Computed values

amorphous-phase Al₃O₃N, reaction Al-N + HCl → Al-Cl + H-N of one molecule with one Al-N bond, at one 1.87 Å Al–N bond selected for a low transition-state energy, attacked Al coordinated by 2 O and 2 N, leaving N by 4 Al at 82°, 110° and 156° to that bond by r2SCAN+rVV10 (remark: this method missed its lab check on reaction energies; a learned potential made the glass; other bonds change too; the search is unsure in glasses with a metal; the molecule falls apart with no barrier) -> reaction free energy (25 °C, 1 bar of each gas) 0.83 eV, reaction free energy (400 °C, 1 bar of each gas) 1.43 eV, reaction free energy (900 °C, 1 bar of each gas) 2.21 eV